[PBEsol] Cd5HgSe4Te2 [P3m1, No. 156], neutral point defect V_Te (next to 4 Cd), 36-atom cell, chemical potentials of the pure elements: ΔEf = 2.25 eV
[HSE06] GaAl3PAs3 [P3m1], neutral P-on-Ga antisite, 32-atom cell, from the pure elements (remark: doubtful: it includes the strain energy of another functional's geometry): ΔEf = 2.86 eV
[r2SCAN] GaPd12Sb3 [P4/mmm, No. 123], neutral point defect Ga_Pd (site 1 of 5), 32-atom cell, chemical potentials of the pure elements: ΔEf = -0.08 eV
[r2SCAN] AsK2Li [Cmcm, No. 63], neutral point defect V_As, 32-atom cell, chemical potentials of the pure elements (remark: doubtful): ΔEf = 3.68 eV
[PBEsol] La3Ni8Sn [Cm, No. 8], neutral point defect V_Ni (site 4 of 4), 36-atom cell, chemical potentials of the pure elements: ΔEf = 1.31 eV
[vdW-DF-cx] HfN4NbTa2 [P3m1, No. 156], neutral point defect V_Ta (site 2 of 2), 32-atom cell, chemical potentials of the pure elements (remark: doubtful: it includes the strain energy of another functional's geometry): ΔEf = 2.68 eV
[LDA] AlPd2Y [P6_3/mmc, No. 194], neutral point defect Y_Al, 32-atom cell, chemical potentials of the pure elements (remark: doubtful: it includes the strain energy of another functional's geometry): ΔEf = 0.53 eV
[r2SCAN] AuCa2Sr [P4/mmm, No. 123], neutral point defect V_Ca, 32-atom cell, chemical potentials of the pure elements: ΔEf = 1.43 eV
[HSE06] La4Rh [I4_1/amd, No. 141], neutral point defect V_Rh, supercell of 30 atoms, under rhodium-rich conditions (remark: doubtful: it includes the strain energy of another functional's geometry): ΔEf = 2.77 eV
[r2SCAN] F6FeGaRb [P312, No. 149], neutral point defect Rb_i, 27-atom cell, chemical potentials of the pure elements: ΔEf = 0.19 eV
[r2SCAN] VW2GeSi5 [I4mm], neutral Ge-on-Si antisite (site 3 of 5), 36-atom cell, from the pure elements: ΔEf = 0.81 eV
[PBEsol] Fe2IrZn [Cmmm, No. 65], neutral point defect V_Zn, 32-atom cell, chemical potentials of the pure elements: ΔEf = 1.76 eV